Sc4AsS3 (Cmmm) by r²SCAN => NN Sc–S separation 2.62 Å, NN Sc–As separation 2.66 Å
Ta2NiSe7 (No. 12) by r2SCAN+rVV10 => stiffness matrix element C46 -8.3 GPa
ReNCl4 (No. 79) by r2SCAN+rVV10 => V/N 22.5 Å³/atom
CsRb2Bi2Br9 (P-3m1) by r2SCAN with spin–orbit coupling => SOC-induced valence-band spin splitting 0.00 meV, valence-band linear Rashba/Dresselhaus spin-splitting coefficient 0.00 eV Å, conduction-electron spin splitting 0.00 meV, coefficient α of the linear-in-k spin splitting in the conduction band 0.00 eV Å